Ag2SiAs2 (I-42d) | DFT-r2SCAN | silver electric field gradient (Vzz) 13.2 ×10²¹ V/m² | (Vxx − Vyy)/Vzz at the Ag site 0.09 | silicon electric field gradient (Vzz) 1.66 ×10²¹ V/m² | (Vxx − Vyy)/Vzz at the Si site 0.00 | arsenic electric field gradient (Vzz) -8.40 ×10²¹ V/m² | (Vxx − Vyy)/Vzz at the As site 0.89